DFT results

Calculations on AlF3(11−20) (rhombohedral trifluoride type) covered by Ta(110) with r2SCAN+rVV10 yield an interface spacing of 2.17 Å.
Calculations on Pm-3m Ca3SnO(110) on Ibam Ba2ZnSb2(010) with r2SCAN+rVV10 with HSE06 band edges yield a valence-band edge of Ca3SnO above that of Ba2ZnSb2 of 0.90 eV and a conduction-band edge of Ca3SnO above that of Ba2ZnSb2 of 0.53 eV.
With r2SCAN+rVV10, we obtain for N-terminated TaN(10−12) (tungsten carbide structure) covered by Tl(0001) an interfacial work of separation of 0.95 J/m2, an interfacial work of adhesion (bounded above by 2γ of the metal) of 0.94 J/m2, a θc of 0 ° and an interface spacing of 2.09 Å.
With r2SCAN+rVV10, we obtain for Sc3InN(100) [Pm-3m]/YSe(100) [Fm-3m] an interfacial work of separation of 1.14 J/m2, a shortest distance across the interface of 2.76 Å and a work function difference (Sc3InN minus YSe) of 0.69 eV.
Calculations on F-43m InP(110) on R-3 MgTiO3(10-14) with r2SCAN+rVV10 with HSE06 band edges yield a valence-band edge of InP above that of MgTiO3 of 3.12 eV and a conduction-band edge of InP above that of MgTiO3 of -0.77 eV.
With r2SCAN+rVV10, we obtain for Cr(110) on Ti5Si3(10−10) (Mn5Si3 structure) an interfacial work of separation of 4.64 J/m2, an interfacial work of adhesion (bounded above by 2γ of the metal) of 4.64 J/m2, a θc of 61 ° and an interface spacing of 1.88 Å.
Calculations on a RuO2(101) [P4_2/mnm]/FeF2(101) [P4_2/mnm] Schottky contact with r2SCAN+rVV10 with HSE06 band edges (remark: this method failed a lab check: a barrier's change between two metals on one substrate) yield a barrier height ΦBn of 2.01 eV and a barrier height ΦBp of 1.70 eV.
Calculations on LiC(101) [Immm] on a Ge(110) [Fd-3m] substrate with r2SCAN+rVV10 with HSE06 band edges yield a valence-band edge of LiC above that of Ge of -2.93 eV and a conduction-band edge of LiC above that of Ge of 1.04 eV.
Calculations on HfB2(11-20) [P6/mmm]/NaInS2(10-14) [R-3m] with r2SCAN+rVV10 yield a shortest distance across the interface of 1.87 Å and a potential step due to the interface dipole of 0.78 eV.
With r2SCAN with HSE06 band edges, we obtain for NiAs2 on 3C-SiC(110) (remark: this method failed its lab check) a barrier height ΦBn of 0.57 eV and a barrier height ΦBp of 1.65 eV.
Calculations on LiBr(100) [Fm-3m]/Mg3Sb2(0001) [P-3m1] with r2SCAN+rVV10 yield an interfacial work of separation of 0.44 J/m2, a shortest distance across the interface of 2.72 Å and a potential step due to the interface dipole of -0.08 eV.
Calculations on F-43m GaSb(110) on I-42d CuAlTe2(110) with hybrid DFT (HSE06) (remark: this method missed its lab check) yield a conduction-band edge of GaSb above that of CuAlTe2 of -0.80 eV.
With r2SCAN+rVV10, we obtain for HfSiO4(101) (zircon type) covered by Al3Sc(111) (remark: this method failed its lab check) an interfacial work of separation of 1.03 J/m2, an interfacial work of adhesion (bounded above by 2γ of the metal) of 1.03 J/m2 and a θc of 108 °.
With r2SCAN+rVV10, we obtain for GeTe(11-20) [R3m]/MgS(100) [Fm-3m] an interfacial work of separation of 0.34 J/m2, a shortest distance across the interface of 3.11 Å and a potential step due to the interface dipole of 0.13 eV.
With r2SCAN+rVV10, we obtain for Zr2Ni(110) [I4/mcm]/TiS2(0001) [P-3m1] (remark: this method failed a lab check: work of separation) an interfacial work of separation of 3.01 J/m2.
With DFT (r2SCAN), we obtain for the B0.9Y0.1O1.5/InSb heterojunction (remark: a learned potential made the glass; this method failed its lab check) a ρ (insulator) of 2.033 g cm⁻³ and an ε_inf (insulator) of 2.194.
With r2SCAN+rVV10, we obtain for V-terminated SrVO3(001) (cubic perovskite type) covered by Cd(0001) an interfacial work of separation of 0.76 J/m2, an interfacial work of adhesion (bounded above by 2γ of the metal) of 0.76 J/m2 and an interface spacing of 2.61 Å.
With r2SCAN with HSE06 band edges, we obtain for the ZrSi2–AlAs(110) interface (remark: this method failed a lab check: a barrier's change between two contacts on one III–V crystal; this method failed a lab check: a barrier's change between two nitrides or other such compounds on Si or Ge) a barrier height ΦBn of 0.83 eV and a barrier height ΦBp of 1.17 eV.
Calculations on TaB(111) (CrB type) covered by Ag(111) with r2SCAN+rVV10 yield an interfacial work of separation of 2.47 J/m2, an interfacial work of adhesion (bounded above by 2γ of the metal) of 2.47 J/m2, a θc of 6 ° and an interface spacing of 2.19 Å.
Calculations on a crystalline AuNi electrode on ZrO2, with 2 interfacial O atoms per nm² with DFT (r2SCAN) (remark: a learned potential made the glass; this method failed its lab check) yield an effective gate work function φm,eff of 5.230 eV.
With r2SCAN+rVV10, we obtain for YSb(100) [Fm-3m]/SrGeO3(10-1) [C2/c] a shortest distance across the interface of 2.00 Å and a potential step due to the interface dipole of 0.41 eV.
With DFT (r2SCAN), we obtain for HfSi2(010)/Si(001) contact with C dopant atoms on interfacial Si sites (1.69·10¹⁴ at./cm²) (remark: another sort of site lies lower; the contact is strongly strained; a lone dopant may differ; an idealized interface; this method failed its lab check) an E(impurity at interface) − E(impurity in bulk Si) of -0.37 eV, an E_seg (relative to bulk HfSi2) of -1.22 eV and a site energy inside HfSi2 with respect to that inside Si of 0.85 eV.
Calculations on crystalline Hf3YN4 on amorphous HfSiO4 with 7 O/nm² between them with r2SCAN with HSE06 band edges (remark: a learned potential made the glass; doubtful) yield a barrier height ΦBp of 4.07 eV.
Calculations on the RhGa–β-Ga2O3(100) interface with r2SCAN with HSE06 band edges (remark: this method failed its lab check) yield a barrier height ΦBn of 0.86 eV and a barrier height ΦBp of 3.33 eV.
Calculations on S-terminated Ti2SC(0001) (211 MAX type) covered by Ru(0001) with r2SCAN+rVV10 yield an interfacial work of separation of 2.65 J/m2, an interfacial work of adhesion (bounded above by 2γ of the metal) of 2.65 J/m2, a θc of 101 ° and an interface spacing of 2.11 Å.
With r2SCAN+rVV10, we obtain for Sr(0001) [P6_3/mmc]/HfO2(101) [P4_2/nmc] (remark: this method failed a lab check: work of separation) an interfacial work of separation of 0.91 J/m2.
Calculations on Pm-3m MgAu(100) on P42/mnm ZnSb2O6(100) with r2SCAN+rVV10 (remark: this method failed a lab check: work of separation) yield an interfacial work of separation of 2.96 J/m2.
With r2SCAN+rVV10, we obtain for Sc(0001) on W-ended WC(0001) (tungsten carbide structure) (remark: this method failed its lab check) an interfacial work of separation of 3.85 J/m2, an interfacial work of adhesion (bounded above by 2γ of the metal) of 3.00 J/m2 and a θc of 0 °.
With DFT (r2SCAN), we obtain for Be in place of Ga at the interface of Pt(001) on GaAs(001) (0.78×10¹⁴ per cm²) (remark: a nearly equal site gives another shift; an idealized interface; this method failed its lab check on Si and Ge) a ΔΦBn (doped − undoped) of 0.01 eV.
Calculations on GaSb/In0.9375Al0.0625As0.9375Sb0.0625, coherently strained to (001)-oriented GaSb with HSE06 with spin–orbit coupling yield a conduction-band edge of In0.9375Al0.0625As0.9375Sb0.0625 above that of GaSb of -0.800 eV, a valence-band edge of GaSb above that of In0.9375Al0.0625As0.9375Sb0.0625 of 0.509 eV, a computed Eg(GaSb) of 0.589 eV and a computed Eg(In0.9375Al0.0625As0.9375Sb0.0625) of 0.298 eV.
With DFT (r2SCAN), we obtain for a crystalline HfNbN2 electrode on HfSiO4 (remark: a learned potential made the glass) a work function of the metal surface exposed by separating the interface of 4.874 eV and a work per unit area to separate the interface without relaxation of 0.814 J/m2.
With DFT (r2SCAN), we obtain for a Ba electrode on SiO2 (remark: a learned potential made the glass) an effective gate work function φm,eff of 2.813 eV and a work function of the metal surface exposed by separating the interface of 2.282 eV.